{"compound": "(100)-oriented Y₂PdGe₂ surface", "space_group": "P4/mbm", "system": "6.8-Å-thick slab", "method": "optB88-vdW", "remark": "doubtful", "DOS within ~0.2 eV of EF [states/eV per atom]": 0.586}
{"compound": "(001)-oriented IrIn₂O₆ surface", "space_group": "P4₂/mnm", "system": "19.7-Å-thick slab", "method": "LDA", "DOS within ~0.2 eV of EF [states/eV per atom]": 0.638, "maximum site-projected spin moment [Bohr magnetons]": 0.001}
{"compound": "Au₅Ag₄Zn", "space_group": "P4/mmm", "method": "r2SCAN+SOC", "DOS within ~0.2 eV of EF [states/eV per atom]": 0.245}
{"compound": "CrCoPt₂", "space_group": "I4/mmm", "method": "PBEsol", "remark": "not the ground state", "DOS within ~0.2 eV of EF [states/eV per atom]": 1.147, "mean carrier speed at the Fermi energy [10⁵ m/s]": 2.616, "near-EF spin polarization [%]": 8.45, "maximum site-projected spin moment [Bohr magnetons]": 1.531}
{"compound": "(100)-oriented TaRuCo₂ surface", "space_group": "I4/mmm", "system": "5.5-Å-thick slab", "method": "PBEsol", "DOS within ~0.2 eV of EF [states/eV per atom]": 1.489}
{"compound": "(010)-oriented Fe₃Si₄ surface", "space_group": "C2/m", "system": "9.0-Å-thick slab", "method": "LDA", "DOS within ~0.2 eV of EF [states/eV per atom]": 1.057, "near-EF spin polarization [%]": -25.77, "maximum site-projected spin moment [Bohr magnetons]": 1.670}
{"compound": "B11 TiAg", "method": "r2SCAN+SOC", "remark": "doubtful", "DOS within ~0.2 eV of EF [states/eV per atom]": 0.494, "mean carrier speed at the Fermi energy [10⁵ m/s]": 2.727}
{"compound": "(100)-oriented La₃AuAg₃ surface", "space_group": "Imm2", "system": "9.3-Å-thick slab", "method": "r2SCAN+SOC", "DOS within ~0.2 eV of EF [states/eV per atom]": 0.781}